{"formula": "MgBeSe2", "sg": "Pmc21, no. 26", "xc": "PET-OMat-S+D3(BJ) (machine-learned potential)", "energy of mixing ΔE_mix (reference states: MgSe and BeSe, both in space group P63mc) [meV atom⁻¹]": 54.61}